Simulation summary

At the DFT (LDA) level, LaNi3B4O12 (space group No. 155) shows an electronic density of states near the Fermi level (within about 0.4 eV) of 0.311 states/eV per atom, a spin polarisation near the Fermi level of 72.17 % and a largest local spin magnetic moment μ_spin of 0.800 Bohr magnetons.